Calculated properties

Task: estimate the PBEsol + harmonic transition-state theory on rescaled r²SCAN geometries and vibrations result for He migration by the interstitial mechanism in IrSi (Pnma) (on the way He takes a site of Si and pushes that atom out, in the fastest direction, along [010]) (remark: not checked against measurements; the barrier within one plane is at rougher settings; one hop wasn't confirmed by a DFT saddle, so a barrier may be higher; most of the impurity would be trapped at vacancies, so a measured diffusivity would be lower).
Answer: log10 of the diffusivity in m²/s (100 °C) -20.1, log10 of the diffusivity in m²/s (400 °C) -13.7, log10 of the diffusivity in m²/s (800 °C) -10.8, activation energy of diffusion (Arrhenius slope at 400 °C) 1.06 eV and log10 of the diffusion prefactor D0 in m²/s (400 °C) -5.8